DFT results

HSE06+D3 predicts that CH3N3O2Se (P-1) (on the lattice of CH3N3O2S) has an avg. NN distance rNN of 1.266 Å and an average Se-site bond length (2 nearest neighbors) of 1.610 Å.